r2SCAN predicts that the (31-1) surface of FeGe (space group C2/m) has a surface energy of 1.4 J/m².
r2SCAN predicts that the (102) surface of LaZrPt (space group Pnma) has a surface energy of 1.2 J/m².
r2SCAN gives the (001) surface of ZrTaSi (space group I4/mmm) a surface energy of 1.9 J/m².
r2SCAN+rVV10 predicts that the (105) surface of Cu4HfTe4 (space group I-42m) has a surface energy of 0.6 J/m².
r2SCAN predicts that the (001) surface of La2HgO2S2 (space group P42/nmc) has a surface energy of 0.7 J/m².
r2SCAN predicts that the (10-12) surface of BaAgZn (space group P-6m2) has a surface energy of 0.6 J/m².
r2SCAN predicts that the (10-10) surface of NiAs-type PtSb (space group P6_3/mmc) has a surface energy of 0.6 J/m².
r2SCAN gives the (131) surface of Fe13Ge2 (space group P-1) a surface energy of 2.2 J/m².
r2SCAN predicts that the (10-11) surface of BaAuAs (space group P63/mmc) has a surface energy of 0.7 J/m².
r2SCAN+rVV10 predicts that the (210) surface of Ta3Al (space group Pm-3n) has a surface energy of 2.7 J/m².
r2SCAN predicts that the (110) surface of NbCoB2 (space group Pnma) has a surface energy of 3.1 J/m².
PBEsol predicts that the (10-1) surface of Ba5SrO6 (space group C2/m) has a surface energy of 0.4 J/m².
r2SCAN+rVV10 predicts that the (001) surface of Hg3BeTe4 (space group I-42m) has a surface energy of 0.3 J/m².
r2SCAN predicts that the (111) surface of Zr2Co3Ni4 (space group Fmmm) has a surface energy of 2.4 J/m².
r2SCAN+rVV10 predicts that the (110) surface of Cu2HgSiTe3S (space group Cm) has a surface energy of 0.5 J/m².
r2SCAN predicts that the (10-11) surface of YNiIn (space group P-62m) (no spin) has a surface energy of 1.3 J/m².
r2SCAN+rVV10 gives the (10-2) surface of Au(NO2)(NO3)4 (space group P2_1/c) a surface energy of 0.3 J/m².
r2SCAN predicts that the (132) surface of KZnInSe3 (space group Cmcm) has a surface energy of 0.3 J/m².
r2SCAN gives the (20-3) surface of Mn3Ga2Al2 (space group C2/m) a surface energy of 1.4 J/m².
r2SCAN gives the (11-1) surface of Pb7Bi4Se13 (space group C2/m) a surface energy of 0.3 J/m².
PBEsol gives the (10-11) surface of La7GaTi8Sb8O48 (space group P312) a surface energy of 0.8 J/m².
r2SCAN predicts that the (10-12) surface of LaMgNi2Ge2 (space group P-3m1) (without spin polarization) has a surface energy of 1.1 J/m².
r2SCAN+rVV10 gives the (111) surface of GaAl2N3 (space group Cm) a surface energy of 2.4 J/m².
r2SCAN gives the (100) surface of Mg3Zn12SiTe16 (space group I-4m2) a surface energy of 0.3 J/m².